Calculated properties

Formula  Space group  Case  Functional  Remark  Result
oxidation of the Si–Si bond in the silicon cluster model SiF3-SiH3 by ClO⁻ in aqueous solution  -  3 extra explicit H2O, [etchant] = 1 M, multistep oxidation pathway  ωB97M-V/C-PCM//B3LYP-D4  this method missed its lab check; only the oxidant's O transfer was searched, and its Cl transfer may be much faster  Gibbs energy barrier at 25 °C (largest rise from the reactants or any minimum reached first) 61.3 kJ/mol; log10 of the Eyring rate per bond in s⁻¹ (25 °C, 1 mol/L of etchant) 2.1
loss of one H atom from adsorbed CH3CH2I to the Ru(0001) surface, leaving CH3CHI* and H*, at a fluorine precoverage of 11.8 atoms per nm²  -  lateral cell area: 1.02 nm²  rev-vdW-DF2  this method missed its lab check on clean surfaces' barriers; the barrier may be far too high, as the path may not begin at the reactant's lowest pose; the clean surface's value is doubtful  energy of the transition state less that on the clean surface, both relative to the gas 1.71 eV
ZrN  Fm-3m  Ga migration by the vacancy mechanism, on N's site, paired with a vacancy of N  optB86b-vdW on r2SCAN geometries  not checked against measurements  solute-vacancy binding energy (positive if they attract) 0.19 eV
CH2NH* → CHNH* + H* on the Al-terminated Ni2Al3(10-11) surface  -  -  RPBE//rev-vdW-DF2  not checked against measurements  reaction energy (each species adsorbed separately) 0.11 eV